| Compound | System | Theory | Remark | Result |
|---|---|---|---|---|
| N2O* → NO* + N* on Ru(0001) with 3.1 Me-amd per nm² | 1.59 nm² cell, Me-amd: N,N'-dimethylacetamidinate | harmonic transition-state theory on r2SCAN+rVV10//rev-vdW-DF2 | the same calculation in rev-vdW-DF2 missed its lab check on clean surfaces' barriers; the layer rearranges into a higher form than its reference, and a lower one may exist | log10 of the backward rate constant in s⁻¹ (300 °C, per site at unit coverages) -10.3 |
| Al(C2H5)2I(ads) → Al(C2H5)I(ads) + C2H5(ads) on Al/Cu-terminated θ CuAl2(101) | - | harmonic transition-state theory on optB88-vdW//rev-vdW-DF2 | the same calculation in rev-vdW-DF2 missed its lab check on barriers; the barrier may be far too high, as the path may not begin at the reactant's lowest pose; no saddle was found on the path | log10 of the backward rate constant in s⁻¹ (300 °C, per site at unit coverages) 9.5; log10 of the reaction probability per collision from the gas (300 °C) 0.0 |
| HCHO* → HCO* + H* on Rh(111) precovered with 11.9 F/nm² | 1.01 nm² cell | harmonic transition-state theory on r2SCAN+rVV10//rev-vdW-DF2 | the same calculation in rev-vdW-DF2 missed its lab check on clean surfaces' barriers; an adsorbed state may be short-lived; the barrier may be too high, as the path starts above the reactants' lowest state; only an estimate, as no saddle converged; the slab's lower magnetic state isn't used | log10 of the backward rate constant in s⁻¹ (300 °C, per site at unit coverages) 11.8 |